According to r2SCAN with HSE06 band edges, an arsenic-on-silicon substitution (As_Si) in orthorhombic ruthenium sesquisilicide (8d (0.13, 0.4, 0.4), at the defect's most favourable chemical potentials) (remark: further charges may be stable) has a formation energy with Fermi level at valence band top (charge +1) of -0.01 eV and a formation energy with Fermi level at valence band top (charge 0) of 1.08 eV. At the r2SCAN level, a sodium-on-magnesium substitution neighboring a sodium-on-magnesium substitution (Na_Mg–Na_Mg) in magnesia (Fm3̄m, no. 225) shows a binding energy (positive if they attract) (Na_Mg(-1) + Na_Mg(-1) → Na_Mg–Na_Mg(-2)) of -0.42 eV. According to r2SCAN+rVV10 with HSE06 band edges, an antimony-on-germanium substitution (Sb_Ge) in Ag₂BaGeSe₄ (I222, no. 23) (under the most favorable growth conditions for the defect) has a formation energy with Fermi level at valence band top (charge -1) of 1.16 eV. According to r2SCAN+U+rVV10, VPuBr₆ (C2/m, no. 12) has a net magnetic moment of 0.88 μB per atom. According to DD-RSH-CAM, a nitrogen vacancy defect (Vac_N) in C₆H₃N₂SBr (P1̄, no. 2) (2i Wyckoff site with reduced coordinates (0.31, 0.73, 0.94)) has a transition level above valence band (+1/0) of 0.18 eV, a transition level below conduction band (+1/0) of 4.29 eV, a transition level above valence band (0/-1) of 3.54 eV and a transition level below conduction band (0/-1) of 0.94 eV. According to HSE06, a fluorine-on-oxygen substitution neighboring an oxygen vacancy defect (F_O–Vac_O) in α-quartz germania (remark: F_O–v_O(+3) may not be converged; shallow levels aren't counted) has a highest stable charge of 3 e. At the r2SCAN level, the (001) surface of TiZr₃Ba₄O₁₂ (P4/mmm, no. 123) (terminated by ZrO₂ over BaO, ZrO₂, BaO and ZrO₂, from the bulk band edges) shows an electron affinity of 3.37 eV. According to r2SCAN with HSE06 band edges, a vanadium-on-niobium substitution in NbCuS₃ (Pnma, no. 62) has a zero phonon line (hole capture at charge -1) of 0.73 eV, a relaxation energy (hole capture at charge -1) of 0.17 eV, a mean phonon energy (hole capture at charge -1) of 34 meV, a lower bound on the Huang Rhys factor (hole capture at charge -1) of 5.0, a classical barrier to nonradiative capture (hole capture at charge -1) of 0.46 eV and an emission peak if radiative (hole capture at charge -1) of 0.56 eV. According to r2SCAN, a dilute Ag impurity in Ta₄C₃N (Pm3̄m, no. 221) (remark: it replaces Ta; with a chemical potential of -1.38 eV for the replaced atom) has a heat of solution from its element of 2.94 eV. At the r2SCAN level, a dilute Mn solute in C15 TiCo2 (Fd-3m) (remark: it replaces Ti) shows a heat of solution at saturation of -0.04 eV, a change of volume of -1.4 Å³ per solute atom and a solute moment of 3.7 μB. According to HSE06, the (100) surface of alpha-potassium hydrogen difluoride (I4/mcm, no. 140) (terminated by F over KH, from the bulk band edges) has an electron affinity of 0.43 eV. At the r2SCAN level, a random substitutional alloy of Al₁.₇₉₂Ga₀.₂₀₈O₃ (C2/m, no. 12) shows a mean nearest neighbour distances (Ga–O) of 1.94 Å and a mean nearest neighbour distances (Al–O) of 1.86 Å. At the r2SCAN level, Nb₂Y₅O₁₂ (C2/m, no. 12) shows a volume of 13.4 Å³ per atom. At the r2SCAN level, the (110) surface of silver copper sulfide (Pnma, no. 62) (terminated by Ag over Cu₂S₂) shows an outer atoms move out from slab middle (Ag) of -0.50 Å. According to HSE06, a zinc-on-gallium substitution neighboring interstitial lithium (Zn_Ga–Liᵢ) in zinc-blende gallium(III) arsenide (F4̄3m, no. 216) has a binding energy (positive if they attract) (Zn_Ga(-1) + Li_i(+1) → Zn_Ga–Li_i(0)) of 0.37 eV. At the r2SCAN level, the (100) surface of Ag₂BaO₂ (I4₁/amd, no. 141) (terminated by half a layer of Ag over BaAgO₂) shows a computed gap at face of 1.47 eV. According to r2SCAN, the (0001) surface of Sn₄Ir (P3₁21, no. 152) (terminated by half a layer of Sn over Sn) has a surface energy of 0.94 J/m². According to r2SCAN with HSE06 band edges, Co on Ba's site in Ba4B2ON4 (Cmce) (site 8f at 0 0.19 0.31, in the growth that favours it most) has a formation energy with Fermi level in mid gap of 3.01 eV. At the HSE06 level, the (110) surface of Ga₂Ag₂Se₃S (C2, no. 5) (terminated by Ag over Se, from the bulk band edges) shows an ionization potential of 5.85 eV. At the r2SCAN level, the (100) surface of IrNiO₄ (I4₁md, no. 109) (terminated by O over NiIrO₂) shows a surface energy of 1.32 J/m². At the HSE06 level, Hf on Al's site next to interstitial N in wurtzite AlN (P63mc) shows a binding energy (positive if they attract) (Hf_Al(+1) + N_i(+1) → Hf_Al–N_i(+2)) of -0.68 eV, a binding energy (positive if they attract) (Hf_Al(+1) + N_i(0) → Hf_Al–N_i(+1)) of 0.78 eV, a binding energy (positive if they attract) (Hf_Al(+1) + N_i(-1) → Hf_Al–N_i(0)) of 1.63 eV and a binding energy (positive if they attract) (Hf_Al(+1) + N_i(-3) → Hf_Al–N_i(-2)) of 2.95 eV. At the r2SCAN level, the (100) surface of Al₁₀Ba₃GeO₂₀ (C2/m, no. 12) (terminated by 2 O over Ba, from the bulk band edges) shows an electron affinity of 0.56 eV. At the HSE06 level, the (011̄5) surface of Mn₃ZnO₇ (R3̄, no. 148) (terminated by O over O, Zn, O (out of MnO₂), MnO (out of MnO₂), Mn, O and MnO, from the bulk band edges) shows an ionization potential of 8.68 eV. At the HSE06 level, P on Si's site next to a vacancy of Si in 4H-SiC (P63mc) (remark: P_Si–v_Si can rearrange into a lower defect; v_Si(-4) may not be converged; v_Si can rearrange into a lower defect) shows a binding energy (positive if they attract) (Fermi level at the conduction band's bottom) of 2.01 eV.